Task: estimate the r²SCAN result for cesium thallium fluoride (Cs₄TlF₅) (C2/m) (remark: doubtful: it includes the strain energy of another functional's geometry).
Answer: ΔHf -2.63 eV/atom

Q: What does AM05 give for intermetallic MoAl₂ (Fm-3m) (remark: doubtful)?
A: The ΔHf is 0.60 eV/atom.

Task: estimate the SevenNet-l3i5 (machine-learned potential) result for strontium zirconium lead oxide (Sr₂ZrPbO₆) (Pmm2).
Answer: ΔHf -2.41 eV/atom

Q: What does PBE+U give for monoclinic FeLi₂O₈S₂?
A: The ΔHf is -2.11 eV/atom.

Q: What does TPSS give for copper gold telluride (CuAuTe) (Cmcm) (remark: doubtful: it includes the strain energy of another functional's geometry)?
A: The ΔHf is 0.16 eV/atom.

Q: What does LAK give for lead zinc telluride (PbZnTe₂) (Pmn2₁) (remark: doubtful: it includes the strain energy of another functional's geometry)?
A: The ΔHf is -0.36 eV/atom.

Q: What does LDA give for gallium aluminum arsenide (GaAl₂As₃) (Cm) (44% unlike-species pairs, Cm ordering) (remark: doubtful: it includes the strain energy of another functional's geometry)?
A: The ΔHf is -0.41 eV/atom.

Q: What does WC give for ordered Sn₀.₂₅Ge₀.₇₅ (I-42d) (remark: doubtful: it includes the strain energy of another functional's geometry)?
A: The ΔHf is 0.03 eV/atom.

Task: estimate the SevenNet-0 (machine-learned potential) result for ordered Sn₀.₂Ge₀.₄Si₀.₄ (Cm).
Answer: ΔHf 0.05 eV/atom

Task: estimate the r²SCAN result for Ni3Cu (Pmmm) (remark: doubtful: it includes the strain energy of another functional's geometry).
Answer: ΔHf 0.05 eV/atom

Task: estimate the LAK result for tungsten zirconium silicide (WZrSi₂) (Pmc2₁) (remark: doubtful: it includes the strain energy of another functional's geometry).
Answer: ΔHf -0.27 eV/atom

Task: estimate the GGA-PBEsol result for InGa2Sb3As2P4 (P1).
Answer: ΔHf 0.04 eV/atom

Task: estimate the PET-OMAD-S (machine-learned potential) result for ordered Ga₀.₅Sc₀.₅N (C2/m).
Answer: ΔHf -1.09 eV/atom

Q: What does LDA give for CMg₂PY (P4mm) (remark: doubtful: it includes the strain energy of another functional's geometry)?
A: The ΔHf is -0.48 eV/atom.

Task: estimate the GGA-PBE result for TaSi4C5 (R3m).
Answer: ΔHf -0.12 eV/atom

Q: What does WC give for ordered InCl₀.₅Br₀.₅ (P4/mmm)?
A: The ΔHf is -0.86 eV/atom.

Q: What does MS2 give for FLi₂Te₂Y (Cmmm) (remark: doubtful: it includes the strain energy of another functional's geometry)?
A: The ΔHf is -1.71 eV/atom.

Q: What does PBE+D3(BJ) give for W3MoSe8 (P63/mmc)?
A: The ΔHf is -0.59 eV/atom.

Task: estimate the GGA-PBE result for C₂SiTa (P6₃mc).
Answer: ΔHf 0.07 eV/atom

Task: estimate the PET-OMat-S (machine-learned potential) result for a 2D form of PTe₂V₂.
Answer: ΔHf -0.51 eV/atom

When ZrTiO4 (Pbcn) is measured, the formation enthalpy is -2024.1 kJ/mol (298 K).
Task: estimate the GGA-PBE result for ordered Zr₀.₅Ti₀.₅O₂ (I-4m2).
Answer: ΔHf -3.23 eV/atom

Task: estimate the PBE+U result for potassium europium antimonide (K₂EuSb₅) (Cmc2₁).
Answer: ΔHf -0.42 eV/atom

Q: What does LDA give for intermetallic NiCuIn (P3m1) (remark: doubtful: it includes the strain energy of another functional's geometry)?
A: The ΔHf is 0.06 eV/atom.

Q: What does r2SCAN+SOC give for a 2D form of ordered TiS₁.₅Se₀.₅ (remark: doubtful: it includes the strain energy of another functional's geometry)?
A: The ΔHf is -1.45 eV/atom.

Task: estimate the PBE+D3(BJ) result for Ga4PAs2Sb (Amm2).
Answer: ΔHf -0.23 eV/atom

Task: estimate the GGA-PBEsol result for sodium bismuth oxide (NaBiO₂) (R-3m) (remark: doubtful: it includes the strain energy of another functional's geometry).
Answer: ΔHf -1.16 eV/atom

Task: estimate the revTPSS result for GeO₈Si₂W (P3m1) (remark: doubtful: it includes the strain energy of another functional's geometry).
Answer: ΔHf -2.06 eV/atom

Q: What does SevenNet-l3i5 (machine-learned potential) give for intermetallic NiIr (R-3m)?
A: The ΔHf is 0.02 eV/atom.

Q: What does GGA-PBEsol give for strontium iron niobate (P4/mmm) (remark: doubtful)?
A: The ΔHf is -2.60 eV/atom.

Task: estimate the PW91 result for cobalt gold nickel silicide (CoAuNi₂Si₄) (Pm).
Answer: ΔHf -0.29 eV/atom

Task: estimate the r²SCAN result for LaNbO4 (P-4m2).
Answer: ΔHf -3.12 eV/atom

Q: What does LDA give for Hf2NbVSi4 (Pmmm) (remark: doubtful: it includes the strain energy of another functional's geometry)?
A: The ΔHf is -0.39 eV/atom.